First-principles data

r2SCAN meta-GGA run on Zn2SnO4 (P4122) with W on 12.5% of the Sn sites (1.5×10²¹ cm⁻³), periodic array of neutral dopants, at the undoped r2SCAN lattice, no spin-orbit coupling (remark: not checked against measurements; dopant states pin the Fermi level, so the carrier count is an estimate) finished: mean energy of the second-lowest majority-spin W d level in the conduction band relative to the VBM = 3.44 eV, lower edge of the second-lowest majority-spin W d resonance in the conduction band relative to the valence band maximum = 3.38 eV, top of the next-to-lowest majority-spin-channel W d band inside the conduction band, referenced to the VBM = 3.49 eV, occupation of the second-lowest majority-spin W d level in the CB = 0.0 %, share on W of the second-lowest majority-spin W d level in the conduction band = 67 %